Within r2SCAN+U, the (100) surface of MoO(SO₄) (space group P1̄, No. 2) (terminated by S over O, from the bulk band edges) is found to have an E_vac − E_VBM of 5.97 eV.
Within r2SCAN+rVV10 with HSE06 band edges, the Hᵢ defect in SbAs₃Se₆ (space group P2₁/m, No. 11) is found to have a (+1/-1) level relative to the valence band maximum of 0.71 eV and a (+1/-1) level's depth below the conduction band minimum of 0.24 eV.
Within r2SCAN with HSE06 band edges, the V_O defect in orthorhombic Bi₂WO₆ (space group Pca2₁, No. 29) (4a position with (x, y, z) = (0.24, 0.5, 0.78)) (remark: further charges may be stable) is found to have a zero-phonon transition energy for hole capture by the q = 0 defect of 2.55 eV, a Franck–Condon shift for hole capture at charge 0 of 0.89 eV, an average vibrational quantum for hole capture by a center of charge 0 of 40 meV, a lower bound on the HR factor for hole capture at charge 0 of 22.3, a classical activation energy for non-radiative capture of a hole by the defect with charge 0 of 0.77 eV and a luminescence band maximum for radiative capture of a hole by the defect with charge 0 of 1.66 eV.
A random solid solution of Sc₀.₇₅Zr₀.₂₅Ge₂ (space group Cmcm, No. 63) was studied in r2SCAN, where its mean nearest-neighbor Zr–Ge bond distance equals 2.91 Å and its mean nearest-neighbor Sc–Ge bond distance equals 2.90 Å.
Within r2SCAN, the (022̄1) surface of Li₂(BH₄)(NH₂) (space group R3̄, No. 148) (terminated by H over 2 H) is found to have a γ_surf of 0.18 J/m².
Within HSE06, a random solid solution of Zn₀.₃₅Mg₀.₆₅WO₄ (space group P2/c, No. 13) is found to have a calculated band gap with SOC of 4.67 eV, a calculated direct band gap of 4.74 eV and a calculated bowing parameter b of the energy gap of 0.20 eV.
Within r2SCAN, the (101̄4) surface of ZrNb₃(PO₄)₆ (space group R3, No. 146) (terminated by O over 3 O and, on the other side, terminated by 2 O over 2 P) is found to have a surface energy averaged over both terminations of 0.98 J/m² and a mean direction-averaged surface stress (tensile positive) of 0.0 N/m.
Within RPA+ on HSE06's orbitals, Na vacancy diffusion in NaI (sodium iodide) (rock-salt, q=-1) is found to have an energy barrier of the shortest elementary jump (4.57 Å) of 0.53 eV.
The (001) surface of CoZn₁₃ intermetallic (space group C2/m, No. 12) (terminated by Zn over Zn and 2 Zn and, on the other side, terminated by Zn over 2 Zn) was studied in r2SCAN, where its surface energy averaged over both terminations equals 1.18 J/m² and its mean direction-averaged surface stress (tensile positive) equals 1.6 N/m.
Within r2SCAN with HSE06 band edges, the Cr_Pb defect in Rb₂PbO₃ (rubidium lead oxide) (space group Pnma, No. 62) (remark: further charges may be stable) is found to have a (+1/0) level relative to the valence band maximum of 2.12 eV and a (+1/0) level's depth below the conduction band minimum of 0.62 eV.
The V_Bi defect in LuBiO₃ (lutetium bismuth oxide) (space group Pnma, No. 62) (at the allowed chemical potentials that minimize its formation energy) was studied in r2SCAN with HSE06 band edges (remark: further charges may be stable; From another starting structure this defect rearranged the whole cell, so a lower form exists, its energies are upper limits, and its levels may be wrong), where its ΔE_f(q = -2) with the Fermi energy at the VBM equals 5.11 eV and its ΔE_f(q = -3) with the Fermi energy at the VBM equals 5.96 eV.
The (La_Hf–Ta_Hf) defect complex in monoclinic HfO₂ (space group P2₁/c, No. 14) was studied in r2SCAN, where its (+1/0) level relative to the valence band maximum equals 0.00 eV, its (0/-1) level relative to the valence band maximum equals 4.03 eV and its (-1/-2) level relative to the valence band maximum equals 4.52 eV.
The Hf_Zr + Zr_Hf antisite pair in ordered SrHf₀.₇₅Zr₀.₂₅O₃ (space group P1̄, No. 2) (charge: 0) was studied in r2SCAN, where its total energy change on exchanging the positions of two nearby atoms equals 0.00 eV.
Within r2SCAN+rVV10 with HSE06 band edges, the Ta_Mo defect in MoTe₂ (molybdenum telluride) (space group P6̄m2, No. 187) (Wyckoff position 2h (1/3, 2/3, 0.32), at the chemical potential limit that most favours the defect) is found to have a midgap formation energy of 0.01 eV.
Within HSE06, a random solid solution of Zn₀.₅Mg₀.₅WO₄ (space group P2/c, No. 13) is found to have a calculated band-gap energy of 4.62 eV.
Within r2SCAN+rVV10 with HSE06 band edges, Ga on Ag's site in Ag2Ga2TeSe3 (space group C2) (in the growth that favours it most) (remark: further charges may be stable) is found to have a ΔE_f(q = +2) with the Fermi energy at the VBM of -0.24 eV, a ΔE_f(q = +1) with the Fermi energy at the VBM of 0.63 eV and a ΔE_f(q = 0) with the Fermi energy at the VBM of 1.41 eV.